First-principles data

tetragonal PdCuIn4 (space group I422) by GGA-PBE => formation enthalpy -0.21 eV/atom
orthorhombic VW3Si8 (space group Immm) by GGA-PBE => formation enthalpy -0.37 eV/atom